Calculated properties

In experiments on SiO2 (amorphous), the electron mass is 0.5 m_e (film, tunnelling effective mass, thermally grown thin oxide, Fowler-Nordheim tunnelling). We ran WC on orthorhombic silica (#46) (ε_biax = +2% in the (001) plane, all other strains zero) and found that its electron band mass is 1.18 m_0. We ran PBE on orthorhombic ordered Zr₀.₅Ti₀.₅Ge (#38) ([100] axis strained uniaxially by -0.75%) and found that its atomic volume is 18 Å3/atom. In the lab, CoSi (B20, P213) at ambient pressure shows a = 4.444 Å and a density of 6.5 g/cm³. When B20 CoSi (P213) (at 8 GPa) is calculated with r2SCAN, the cell length a is 4.339 Å, the ρ is 7.074 g/cm3, the ⟨dNN⟩ is 2.274 Å, the shortest Co–neighbor distance in the first coordination shell is 2.274 Å, the distance from Co to its farthest first-shell neighbor is 2.671 Å and the relative volume variation is -2.966 %. When rhombohedral ordered Ge₀.₇₅Si₀.₂₅ (#160) ((11-20) plane strained biaxially by +1.2%) is calculated with PBE, the calculated band gap is 0.0 eV. We ran optB88-vdW on monoclinic TiGe₂O₆ (#5) ([001] axis strained uniaxially by -1.5%) and found that its electron band mass is 1.34 m_0. When orthorhombic ordered Hf₀.₇₅Ti₀.₂₅B (#65) (at 9 gigapascals) is calculated with PBEsol, the DOS within ~0.2 eV of EF is 0.502 states/eV per atom. Measurements on ZrO2 (cubic, Fm-3m) find a bulk modulus of 239 GPa (film, nanostructure, nanocrystalline, 5-10 nm grains, stabilizer-free, derived from indentation, nanoindentation). We ran PET-OMat-S (machine-learned potential) on cubic zirconia (#225) and found that its bulk modulus B is 236 GPa. We ran PBE+SOC on rhombohedral AgLi₃Se₂ (#166) (remark: doubtful) and found that its hole conductivity effective mass (directional harmonic mean) is 0.743 m_0.